Relaxed structures from a DFT study of Co on Ti's site at the top of the slip by 1/3[-12-10] on (10-10) in Ti (P63/mmc)

They can include metastable forms and reference structures, such as a clean host or a free molecule. Learned potentials proposed many of the starting structures, and made any amorphous part.

A guest at one site (CoTi143, net moment 2.3 μB), relaxed in r2SCAN with the slip held:
144
Lattice="5.8718 -9.2776 0 5.8718 9.2776 0 0.4404 0 23.0666" pbc="T T T"
Co 3.092 3.479 0.569
Ti 5.916 -5.798 0.724
Ti 5.81 3.479 0.742
Ti 8.781 -1.203 0.772
Ti 2.909 -1.117 0.772
Ti 5.841 -1.149 0.791
Ti 8.784 3.479 0.764
Ti 5.841 8.107 0.791
Ti 4.418 -3.489 1.626
Ti 7.377 -3.492 1.62
Ti 1.505 1.172 1.62
Ti 4.357 1.19 1.638
Ti 7.336 1.166 1.637
Ti 10.29 1.17 1.626
Ti 4.357 5.768 1.638
Ti 7.336 5.792 1.637
Ti 4.421 -5.798 3.288
Ti 7.424 -5.798 3.255
Ti 1.462 -1.157 3.304
Ti 4.394 -1.163 3.301
Ti 7.334 -1.163 3.304
Ti 10.266 -1.156 3.301
Ti 4.356 3.479 3.321
Ti 7.318 3.479 3.299
Ti 5.884 -8.102 4.179
Ti 2.936 -3.489 4.183
Ti 5.884 -3.495 4.179
Ti 8.803 -3.456 4.23
Ti 2.931 1.136 4.23
Ti 5.865 1.16 4.185
Ti 8.808 1.17 4.183
Ti 5.865 5.798 4.185
Ti 5.896 -5.798 5.818
Ti 2.935 -1.171 5.841
Ti 5.868 -1.163 5.823
Ti 8.807 -1.149 5.841
Ti 2.925 3.479 5.827
Ti 5.863 3.479 5.825
Ti 8.814 3.479 5.821
Ti 5.868 8.122 5.823
Ti 4.407 -3.486 6.754
Ti 7.337 -3.472 6.783
Ti 1.465 1.153 6.783
Ti 4.405 1.159 6.776
Ti 7.338 1.163 6.752
Ti 10.279 1.166 6.754
Ti 4.405 5.8 6.776
Ti 7.338 5.795 6.752
Ti 4.411 -5.798 8.329
Ti 7.34 -5.798 8.328
Ti 1.464 -1.167 8.336
Ti 4.406 -1.167 8.333
Ti 7.335 -1.152 8.336
Ti 10.278 -1.152 8.333
Ti 4.401 3.479 8.333
Ti 7.34 3.479 8.322
Ti 5.872 -8.118 9.387
Ti 2.933 -3.484 9.371
Ti 5.872 -3.479 9.387
Ti 8.809 -3.475 9.382
Ti 2.937 1.156 9.382
Ti 5.873 1.164 9.381
Ti 8.805 1.165 9.371
Ti 5.873 5.794 9.381
Ti 4.847 -5.798 11.005
Ti 7.781 -5.798 11.001
Ti 1.909 -1.164 11.002
Ti 4.845 -1.16 11.003
Ti 7.781 -1.155 11.002
Ti 10.716 -1.159 11.003
Ti 4.843 3.479 11.005
Ti 7.777 3.479 10.994
Ti 3.377 -3.482 12.044
Ti 9.247 -3.481 12.049
Ti 3.375 1.161 12.049
Ti 6.311 1.16 12.049
Ti 9.249 1.162 12.044
Ti 6.311 5.799 12.049
Ti 6.313 -8.119 12.052
Ti 6.313 -3.478 12.052
Ti 6.314 -5.798 13.619
Ti 3.377 -1.161 13.615
Ti 6.312 -1.159 13.621
Ti 9.249 -1.158 13.615
Ti 3.375 3.479 13.624
Ti 6.312 3.479 13.617
Ti 9.248 3.479 13.62
Ti 6.312 8.117 13.621
Ti 4.845 -3.48 14.55
Ti 7.779 1.159 14.548
Ti 10.717 1.161 14.55
Ti 7.779 5.799 14.548
Ti 7.78 -3.479 14.553
Ti 1.909 1.16 14.553
Ti 4.843 1.161 14.551
Ti 4.843 5.797 14.551
Ti 4.848 -5.798 16.193
Ti 7.776 -5.798 16.194
Ti 1.912 -1.158 16.189
Ti 4.841 -1.158 16.188
Ti 7.784 -1.161 16.189
Ti 10.713 -1.162 16.188
Ti 4.849 3.479 16.195
Ti 7.777 3.479 16.189
Ti 6.312 -8.122 17.082
Ti 3.376 -3.482 17.074
Ti 6.312 -3.475 17.082
Ti 9.248 -3.489 17.083
Ti 3.376 1.17 17.083
Ti 6.313 1.154 17.079
Ti 9.248 1.162 17.074
Ti 6.313 5.804 17.079
Ti 3.376 -1.161 18.738
Ti 9.248 -1.158 18.738
Ti 6.316 -5.798 18.756
Ti 6.311 -1.162 18.767
Ti 3.375 3.479 18.783
Ti 6.311 3.479 18.751
Ti 9.248 3.479 18.755
Ti 6.311 8.12 18.767
Ti 4.841 -3.48 19.619
Ti 7.79 -3.484 19.625
Ti 1.918 1.164 19.625
Ti 4.838 1.162 19.62
Ti 7.781 1.157 19.618
Ti 10.713 1.161 19.619
Ti 4.838 5.796 19.62
Ti 7.781 5.801 19.618
Ti 4.847 -5.798 21.318
Ti 7.746 -5.798 21.344
Ti 7.796 -1.176 21.301
Ti 10.696 -1.183 21.298
Ti 1.924 -1.143 21.301
Ti 4.824 -1.137 21.298
Ti 4.875 3.479 21.325
Ti 7.788 3.479 21.307
Ti 6.29 -8.152 22.143
Ti 6.29 -3.445 22.143
Ti 6.334 1.147 22.147
Ti 6.334 5.811 22.147
Ti 3.377 -3.467 22.15
Ti 9.248 -3.543 22.206
Ti 9.249 1.148 22.15
Ti 3.377 1.224 22.206

A guest at one site (CoTi143, net moment 1.8 μB), relaxed in r2SCAN with the slip held:
144
Lattice="5.8718 -9.2776 0 5.8718 9.2776 0 0.4404 0 23.0666" pbc="T T T"
Ti 5.856 3.479 0.746
Ti 8.824 3.479 0.747
Ti 5.903 -5.799 0.776
Ti 5.878 -1.175 0.757
Ti 8.802 -1.175 0.757
Ti 2.93 -1.145 0.757
Ti 2.903 3.479 0.774
Ti 5.878 8.133 0.757
Ti 4.4 -3.479 1.622
Ti 7.34 -3.473 1.647
Ti 1.468 1.154 1.647
Ti 4.407 1.159 1.621
Ti 7.34 1.168 1.627
Ti 10.272 1.159 1.622
Ti 4.407 5.799 1.621
Ti 7.34 5.79 1.627
Ti 4.402 -5.799 3.301
Ti 7.339 -5.799 3.31
Ti 1.468 -1.163 3.306
Ti 4.404 -1.16 3.302
Ti 7.34 -1.157 3.306
Ti 10.276 -1.16 3.302
Ti 4.406 3.479 3.299
Ti 7.34 3.479 3.303
Ti 5.871 -8.118 4.198
Ti 2.936 -3.479 4.193
Ti 5.871 -3.479 4.198
Ti 8.809 -3.479 4.197
Ti 2.937 1.16 4.197
Ti 5.872 1.159 4.194
Ti 8.808 1.16 4.193
Ti 5.872 5.799 4.194
Ti 5.871 -5.799 5.839
Ti 2.936 -1.162 5.834
Ti 5.872 -1.159 5.835
Ti 8.808 -1.158 5.834
Ti 2.936 3.479 5.836
Ti 5.87 3.479 5.831
Ti 8.808 3.479 5.832
Ti 5.872 8.117 5.835
Ti 4.403 -3.479 6.769
Ti 7.342 -3.479 6.771
Ti 1.47 1.16 6.771
Ti 4.403 1.158 6.768
Ti 7.34 1.161 6.769
Ti 10.275 1.16 6.769
Ti 4.403 5.8 6.768
Ti 7.34 5.797 6.769
Ti 4.4 -5.799 8.339
Ti 7.341 -5.799 8.347
Ti 1.47 -1.159 8.341
Ti 4.404 -1.16 8.336
Ti 7.342 -1.161 8.341
Ti 10.275 -1.159 8.336
Ti 4.405 3.479 8.331
Ti 7.338 3.479 8.342
Ti 5.87 -8.117 9.384
Ti 2.935 -3.479 9.388
Ti 5.87 -3.48 9.384
Ti 8.812 -3.481 9.399
Ti 2.94 1.161 9.399
Ti 5.87 1.158 9.38
Ti 8.807 1.159 9.388
Ti 5.87 5.8 9.38
Ti 4.847 -5.799 11.01
Ti 7.785 -5.799 11.025
Ti 1.909 -1.16 11.015
Ti 4.842 -1.159 11.006
Ti 7.781 -1.16 11.015
Ti 10.714 -1.16 11.006
Ti 4.838 3.479 10.999
Ti 7.783 3.479 11.018
Ti 6.313 -8.116 12.057
Ti 3.379 -3.479 12.055
Ti 6.313 -3.482 12.057
Ti 9.249 -3.481 12.067
Ti 3.377 1.162 12.067
Ti 6.308 1.161 12.051
Ti 9.251 1.16 12.055
Ti 6.308 5.798 12.051
Ti 6.31 -5.799 13.639
Ti 3.375 -1.161 13.628
Ti 6.314 -1.159 13.625
Ti 9.246 -1.158 13.628
Ti 3.38 3.479 13.641
Ti 6.304 3.479 13.627
Ti 9.255 3.479 13.63
Ti 6.314 8.118 13.625
Ti 7.779 1.161 14.549
Ti 7.779 5.797 14.549
Ti 4.849 -3.475 14.561
Ti 7.78 -3.492 14.564
Ti 1.908 1.173 14.564
Ti 4.84 1.155 14.563
Ti 10.721 1.156 14.561
Ti 4.84 5.803 14.563
Ti 4.84 -5.799 16.204
Ti 7.781 -5.799 16.239
Ti 4.845 -1.16 16.216
Ti 7.78 -1.173 16.178
Ti 10.717 -1.159 16.216
Ti 1.908 -1.147 16.178
Ti 4.85 3.479 16.204
Ti 7.78 3.479 16.198
Ti 6.314 -8.098 17.099
Ti 3.364 -3.469 17.068
Ti 6.314 -3.499 17.099
Ti 9.246 -3.499 17.099
Ti 6.324 1.15 17.069
Ti 9.236 1.15 17.068
Ti 3.374 1.179 17.099
Ti 6.324 5.808 17.069
Ti 6.3 3.479 18.739
Ti 9.26 3.479 18.738
Ti 6.337 -1.176 18.753
Ti 9.224 -1.175 18.753
Ti 3.352 -1.144 18.753
Ti 6.337 8.134 18.753
Ti 6.297 -5.799 18.852
Ti 3.392 3.479 18.851
Ti 4.815 -3.448 19.601
Ti 4.873 1.128 19.6
Ti 10.687 1.129 19.601
Ti 7.78 1.162 19.61
Ti 4.873 5.83 19.6
Ti 7.78 5.796 19.61
Ti 7.78 -3.523 19.663
Ti 1.909 1.204 19.663
Ti 4.846 -5.799 21.248
Ti 4.843 3.479 21.247
Ti 4.845 -1.16 21.321
Ti 7.781 -1.211 21.28
Ti 10.716 -1.159 21.321
Ti 1.909 -1.108 21.28
Ti 7.781 3.479 21.296
Co 7.777 -5.799 21.668
Ti 6.338 -8.066 22.115
Ti 6.338 -3.531 22.115
Ti 9.222 -3.53 22.114
Ti 3.35 1.21 22.114
Ti 3.376 -3.473 22.153
Ti 6.312 1.153 22.152
Ti 9.248 1.153 22.153
Ti 6.312 5.805 22.152

A guest at one site (CoTi143, net moment 1.7 μB), relaxed in r2SCAN with the slip held:
144
Lattice="5.8718 -9.2776 0 5.8718 9.2776 0 0.4404 0 23.0666" pbc="T T T"
Ti 5.871 -5.799 0.729
Ti 5.874 3.479 0.728
Ti 5.872 -1.16 0.796
Ti 8.808 -1.21 0.761
Ti 2.936 -1.11 0.761
Ti 8.808 3.479 0.773
Ti 5.872 8.118 0.796
Co 2.932 3.479 1.139
Ti 4.405 -3.472 1.639
Ti 7.365 -3.528 1.598
Ti 1.493 1.209 1.598
Ti 4.378 1.209 1.597
Ti 7.339 1.153 1.639
Ti 10.276 1.153 1.639
Ti 4.378 5.749 1.597
Ti 7.339 5.805 1.639
Ti 4.418 -5.799 3.292
Ti 7.372 -5.799 3.314
Ti 7.344 -1.176 3.302
Ti 10.271 -1.176 3.301
Ti 1.473 -1.144 3.302
Ti 4.399 -1.144 3.301
Ti 4.371 3.479 3.313
Ti 7.326 3.479 3.291
Ti 5.868 -8.117 4.183
Ti 2.936 -3.484 4.189
Ti 5.868 -3.48 4.183
Ti 8.808 -3.474 4.209
Ti 2.936 1.155 4.209
Ti 5.876 1.16 4.183
Ti 8.808 1.165 4.189
Ti 5.876 5.798 4.183
Ti 5.871 -5.799 5.829
Ti 2.936 -1.163 5.835
Ti 5.872 -1.16 5.828
Ti 8.808 -1.157 5.835
Ti 2.936 3.479 5.837
Ti 5.872 3.479 5.827
Ti 8.808 3.479 5.829
Ti 5.872 8.118 5.828
Ti 4.404 -3.48 6.761
Ti 7.338 -3.478 6.766
Ti 1.466 1.159 6.766
Ti 4.406 1.159 6.767
Ti 7.339 1.16 6.76
Ti 10.276 1.161 6.761
Ti 4.406 5.799 6.767
Ti 7.339 5.798 6.76
Ti 4.404 -5.799 8.336
Ti 7.339 -5.799 8.336
Ti 1.467 -1.161 8.334
Ti 4.406 -1.161 8.335
Ti 7.339 -1.159 8.334
Ti 10.278 -1.159 8.335
Ti 4.405 3.479 8.336
Ti 7.338 3.479 8.33
Ti 5.872 -8.118 9.383
Ti 2.934 -3.48 9.377
Ti 5.872 -3.479 9.383
Ti 8.808 -3.479 9.38
Ti 2.936 1.16 9.38
Ti 5.874 1.16 9.383
Ti 8.806 1.161 9.377
Ti 5.874 5.798 9.383
Ti 4.847 -5.799 11.01
Ti 7.782 -5.799 11.006
Ti 1.908 -1.161 11.004
Ti 4.844 -1.161 11.006
Ti 7.78 -1.158 11.004
Ti 10.716 -1.159 11.006
Ti 4.844 3.479 11.007
Ti 7.779 3.479 11.001
Ti 3.376 -3.481 12.05
Ti 9.248 1.162 12.05
Ti 6.314 -8.119 12.054
Ti 6.314 -3.478 12.054
Ti 9.248 -3.481 12.054
Ti 3.376 1.161 12.054
Ti 6.31 1.16 12.055
Ti 6.31 5.799 12.055
Ti 6.314 -5.799 13.624
Ti 3.376 -1.16 13.62
Ti 6.312 -1.16 13.625
Ti 9.248 -1.159 13.62
Ti 3.376 3.479 13.63
Ti 6.311 3.479 13.623
Ti 9.247 3.479 13.628
Ti 6.312 8.118 13.625
Ti 4.846 -3.479 14.554
Ti 7.781 -3.481 14.561
Ti 1.909 1.161 14.561
Ti 4.844 1.162 14.561
Ti 7.778 1.159 14.554
Ti 10.718 1.16 14.554
Ti 4.844 5.796 14.561
Ti 7.778 5.799 14.554
Ti 4.85 -5.799 16.198
Ti 7.778 -5.799 16.208
Ti 1.912 -1.16 16.195
Ti 4.841 -1.16 16.195
Ti 7.784 -1.159 16.195
Ti 10.712 -1.159 16.195
Ti 4.847 3.479 16.208
Ti 7.774 3.479 16.198
Ti 6.316 -8.122 17.089
Ti 3.376 -3.48 17.078
Ti 6.316 -3.475 17.089
Ti 9.248 -3.493 17.092
Ti 3.376 1.174 17.092
Ti 6.308 1.155 17.089
Ti 9.248 1.161 17.078
Ti 6.308 5.803 17.089
Ti 9.248 -1.174 18.742
Ti 3.376 -1.145 18.742
Ti 6.308 -5.799 18.768
Ti 6.312 -1.16 18.778
Ti 3.377 3.479 18.8
Ti 6.317 3.479 18.768
Ti 9.248 3.479 18.76
Ti 6.312 8.118 18.778
Ti 4.832 -3.468 19.612
Ti 7.783 -3.501 19.644
Ti 7.792 1.149 19.612
Ti 10.704 1.149 19.612
Ti 1.911 1.181 19.644
Ti 4.842 1.181 19.643
Ti 4.842 5.777 19.643
Ti 7.792 5.809 19.612
Ti 4.856 -5.799 21.291
Ti 7.804 -1.177 21.305
Ti 10.692 -1.177 21.305
Ti 1.932 -1.143 21.305
Ti 4.821 -1.143 21.305
Ti 7.769 3.479 21.291
Ti 7.77 -5.799 21.41
Ti 4.855 3.479 21.41
Ti 6.282 -8.147 22.144
Ti 6.282 -3.45 22.144
Ti 6.342 1.131 22.143
Ti 6.342 5.828 22.143
Ti 3.376 -3.481 22.155
Ti 9.248 -3.519 22.209
Ti 3.377 1.2 22.209
Ti 9.248 1.162 22.155

A guest at one site (CoTi143, net moment 2.4 μB), relaxed in r2SCAN with the slip held:
144
Lattice="5.8718 -9.2776 0 5.8718 9.2776 0 0.4404 0 23.0666" pbc="T T T"
Ti 5.869 -5.792 0.774
Ti 2.936 -1.155 0.778
Ti 5.872 -1.16 0.794
Ti 8.809 -1.157 0.789
Ti 2.936 3.475 0.778
Ti 5.872 3.479 0.794
Ti 8.809 3.477 0.789
Ti 5.869 8.111 0.774
Ti 7.341 -3.469 1.649
Ti 7.341 5.788 1.649
Ti 4.396 -3.481 1.663
Ti 1.457 1.16 1.654
Ti 4.407 1.16 1.652
Ti 7.349 1.16 1.665
Ti 10.286 1.16 1.661
Ti 4.396 5.801 1.663
Ti 4.408 -5.811 3.334
Ti 7.335 -5.771 3.302
Ti 1.463 -1.187 3.302
Ti 4.399 -1.158 3.33
Ti 7.346 -1.146 3.347
Ti 10.28 -1.147 3.334
Ti 4.399 3.478 3.33
Ti 7.346 3.466 3.347
Ti 5.943 -8.118 4.229
Ti 2.931 -3.475 4.23
Ti 5.854 -3.484 4.21
Ti 8.803 -3.483 4.23
Ti 2.898 1.16 4.169
Ti 5.847 1.16 4.221
Ti 5.854 5.804 4.21
Ti 8.842 1.16 4.253
Ti 5.869 -1.157 5.846
Ti 5.869 3.476 5.846
Ti 5.894 -5.831 5.868
Ti 8.832 -1.151 5.878
Ti 2.892 -1.091 5.872
Ti 2.892 3.41 5.872
Ti 8.832 3.47 5.878
Ti 5.894 8.15 5.868
Ti 7.273 -3.519 6.747
Ti 7.273 5.839 6.747
Ti 4.362 -3.453 6.766
Co 1.698 1.16 6.806
Ti 4.376 1.16 6.819
Ti 7.296 1.16 6.782
Ti 4.362 5.772 6.766
Ti 10.335 1.16 6.866
Ti 7.323 -5.831 8.269
Ti 7.335 -1.166 8.307
Ti 1.451 -1.127 8.269
Ti 7.335 3.485 8.307
Ti 4.392 -5.754 8.395
Ti 4.437 -1.157 8.419
Ti 10.264 -1.204 8.395
Ti 4.437 3.476 8.419
Ti 2.859 1.16 9.219
Ti 2.902 -3.456 9.307
Ti 8.774 -3.502 9.307
Ti 8.814 1.16 9.326
Ti 5.877 -8.118 9.392
Ti 5.919 -3.483 9.454
Ti 5.911 1.16 9.471
Ti 5.919 5.802 9.454
Ti 7.752 -5.824 10.898
Ti 7.753 -1.175 10.939
Ti 1.88 -1.134 10.898
Ti 7.753 3.494 10.939
Ti 4.858 -5.799 11.069
Ti 4.886 -1.16 11.101
Ti 10.73 -1.159 11.069
Ti 4.886 3.48 11.101
Ti 3.357 -3.471 11.999
Ti 9.229 -3.487 11.999
Ti 3.377 1.16 11.976
Ti 9.219 1.16 12.022
Ti 6.321 -8.118 12.056
Ti 6.328 -3.49 12.096
Ti 6.338 1.16 12.112
Ti 6.328 5.809 12.096
Ti 6.326 -5.806 13.632
Ti 3.359 -1.152 13.6
Ti 9.23 -1.166 13.603
Ti 3.359 3.471 13.6
Ti 9.23 3.486 13.603
Ti 6.326 8.126 13.632
Ti 6.333 -1.163 13.651
Ti 6.333 3.482 13.651
Ti 4.838 -3.477 14.533
Ti 1.917 1.16 14.542
Ti 4.839 1.16 14.535
Ti 10.709 1.16 14.529
Ti 4.838 5.796 14.533
Ti 7.785 -3.484 14.561
Ti 7.787 1.16 14.574
Ti 7.785 5.803 14.561
Ti 4.838 -5.799 16.177
Ti 7.785 -5.803 16.192
Ti 1.913 -1.156 16.192
Ti 4.839 -1.159 16.181
Ti 7.787 -1.163 16.202
Ti 10.71 -1.16 16.177
Ti 4.839 3.478 16.181
Ti 7.787 3.482 16.202
Ti 6.309 -8.118 17.067
Ti 3.38 -3.478 17.084
Ti 6.308 -3.48 17.071
Ti 9.252 -3.481 17.084
Ti 3.379 1.16 17.08
Ti 6.309 1.16 17.075
Ti 9.253 1.16 17.087
Ti 6.308 5.799 17.071
Ti 6.309 -5.799 18.746
Ti 6.309 8.118 18.746
Ti 3.378 -1.157 18.753
Ti 6.31 -1.161 18.752
Ti 9.251 -1.161 18.755
Ti 3.378 3.477 18.753
Ti 6.31 3.481 18.752
Ti 9.251 3.48 18.755
Ti 4.844 -3.478 19.625
Ti 7.78 -3.478 19.62
Ti 1.906 1.16 19.621
Ti 4.847 1.16 19.623
Ti 7.78 1.16 19.623
Ti 10.717 1.16 19.625
Ti 4.844 5.797 19.625
Ti 7.78 5.797 19.62
Ti 4.847 -5.799 21.305
Ti 7.778 -5.795 21.303
Ti 1.907 -1.163 21.303
Ti 4.843 -1.157 21.308
Ti 7.78 -1.158 21.307
Ti 10.719 -1.16 21.305
Ti 4.843 3.476 21.308
Ti 7.78 3.478 21.307
Ti 6.315 -8.118 22.172
Ti 3.378 -3.482 22.17
Ti 6.309 -3.473 22.167
Ti 9.25 -3.476 22.17
Ti 3.372 1.16 22.164
Ti 6.314 1.16 22.178
Ti 9.252 1.16 22.173
Ti 6.309 5.792 22.167

A guest at one site (CoTi143, net moment 2.5 μB), relaxed in r2SCAN with the slip held:
144
Lattice="5.8718 -9.2776 0 5.8718 9.2776 0 0.4404 0 23.0666" pbc="T T T"
Ti 5.862 -5.799 0.778
Ti 2.934 -1.154 0.782
Ti 5.878 -1.164 0.775
Ti 8.806 -1.165 0.782
Ti 2.943 3.479 0.777
Ti 5.866 3.479 0.79
Ti 8.807 3.479 0.782
Ti 5.878 8.123 0.775
Ti 4.398 -3.469 1.655
Ti 7.341 -3.487 1.654
Ti 10.27 1.149 1.655
Ti 1.469 1.167 1.654
Ti 4.411 1.155 1.659
Ti 7.338 1.167 1.65
Ti 4.411 5.803 1.659
Ti 7.338 5.792 1.65
Ti 4.403 -5.799 3.308
Ti 7.332 -5.799 3.338
Ti 1.471 -1.189 3.308
Ti 4.414 -1.151 3.347
Ti 10.286 -1.168 3.347
Ti 7.343 -1.131 3.308
Ti 4.384 3.479 3.322
Ti 7.341 3.479 3.344
Ti 5.894 -8.127 4.194
Ti 2.952 -3.477 4.227
Ti 5.894 -3.47 4.194
Ti 8.782 -3.476 4.204
Ti 2.91 1.157 4.204
Ti 5.859 1.188 4.24
Ti 8.824 1.157 4.227
Ti 5.859 5.77 4.24
Ti 5.791 -5.799 5.79
Ti 5.922 -1.206 5.844
Ti 2.99 3.479 5.831
Ti 5.922 8.164 5.844
Ti 8.8 -1.219 5.864
Ti 2.928 -1.1 5.864
Ti 8.773 3.479 5.868
Ti 5.847 3.479 5.971
Ti 4.378 -3.467 6.762
Ti 4.437 1.139 6.786
Ti 7.353 1.119 6.756
Ti 10.25 1.147 6.762
Ti 4.437 5.819 6.786
Ti 7.353 5.84 6.756
Ti 7.319 -3.696 6.927
Ti 1.447 1.377 6.927
Ti 4.585 -5.799 8.303
Ti 4.512 -1.191 8.348
Ti 7.412 -1.193 8.307
Ti 1.54 -1.126 8.307
Ti 10.383 -1.129 8.348
Ti 7.385 3.479 8.336
Co 7.152 -5.799 8.41
Ti 4.006 3.479 8.383
Ti 8.815 -3.363 9.308
Ti 2.943 1.044 9.308
Ti 5.821 1.279 9.347
Ti 5.821 5.679 9.347
Ti 5.893 -8.102 9.425
Ti 2.959 -3.531 9.385
Ti 5.893 -3.495 9.425
Ti 8.831 1.211 9.385
Ti 7.724 -5.799 10.794
Ti 4.835 -5.799 10.982
Ti 1.894 -1.161 10.984
Ti 7.766 -1.158 10.984
Ti 10.714 -1.185 10.999
Ti 4.842 -1.134 10.999
Ti 7.804 3.479 11.031
Ti 4.919 3.479 11.059
Ti 9.219 -3.524 11.975
Ti 3.348 1.205 11.975
Ti 6.332 1.165 12.027
Ti 6.332 5.793 12.027
Ti 6.309 -8.115 12.066
Ti 3.388 -3.468 12.052
Ti 6.309 -3.482 12.066
Ti 9.26 1.148 12.052
Ti 6.323 -5.799 13.595
Ti 9.245 -1.182 13.586
Ti 3.373 -1.138 13.586
Ti 6.312 -1.149 13.599
Ti 3.341 3.479 13.601
Ti 6.328 3.479 13.633
Ti 9.265 3.479 13.621
Ti 6.312 8.108 13.599
Ti 4.846 -3.473 14.548
Ti 7.775 -3.474 14.537
Ti 1.903 1.155 14.537
Ti 4.841 1.174 14.512
Ti 7.787 1.16 14.543
Ti 10.717 1.153 14.548
Ti 4.841 5.784 14.512
Ti 7.787 5.798 14.543
Ti 4.851 -5.799 16.181
Ti 7.776 -5.799 16.174
Ti 1.91 -1.159 16.175
Ti 7.782 -1.16 16.175
Ti 10.713 -1.171 16.166
Ti 4.841 -1.149 16.166
Ti 4.837 3.479 16.174
Ti 7.788 3.479 16.186
Ti 6.312 -8.122 17.074
Ti 3.379 -3.477 17.074
Ti 6.312 -3.475 17.074
Ti 9.248 -3.48 17.065
Ti 3.376 1.161 17.065
Ti 6.31 1.163 17.059
Ti 9.251 1.158 17.074
Ti 6.31 5.795 17.059
Ti 6.312 -5.799 18.743
Ti 3.377 -1.157 18.74
Ti 6.312 -1.156 18.738
Ti 9.249 -1.163 18.74
Ti 3.375 3.479 18.74
Ti 6.311 3.479 18.743
Ti 9.251 3.479 18.746
Ti 6.312 8.114 18.738
Ti 4.844 -3.476 19.618
Ti 7.78 -3.479 19.615
Ti 1.909 1.16 19.615
Ti 4.844 1.16 19.614
Ti 7.78 1.161 19.615
Ti 10.716 1.157 19.618
Ti 4.844 5.798 19.614
Ti 7.78 5.797 19.615
Ti 4.844 -5.799 21.297
Ti 7.781 -5.799 21.303
Ti 1.908 -1.163 21.295
Ti 4.846 -1.158 21.3
Ti 7.779 -1.157 21.295
Ti 10.718 -1.162 21.3
Ti 4.841 3.479 21.296
Ti 7.78 3.479 21.301
Ti 6.313 -8.119 22.164
Ti 3.377 -3.478 22.166
Ti 6.313 -3.478 22.164
Ti 9.248 -3.478 22.165
Ti 3.376 1.158 22.165
Ti 6.31 1.163 22.166
Ti 9.249 1.159 22.166
Ti 6.31 5.795 22.166
